CoPdF6 (space group R-3, No. 148), at 600 kelvin
functional: r2SCAN+U
lattice thermal conductivity: 5.0 W/(m·K)
phonon thermal conductivity of the isotopically pure crystal: 5.0 W/(m·K)
lattice thermal conductivity at a grain size of 100 nm: 4.1 W/(m·K)
lattice contribution to the thermal diffusivity: 1.5 mm²/s
heat capacity at constant volume (C_v): 3.25 MJ/(m³ K)
C_v-weighted anharmonic phonon linewidth as % of frequency: 4.8

Tb6OsI10 (space group P-1, No. 2), at 300 kelvin
functional: r2SCAN+rVV10
κ_L along a: 0.88 W/(m·K)
b-axis lattice thermal conductivity: 0.70 W/(m·K)
κ_ph ∥ c: 0.68 W/(m·K)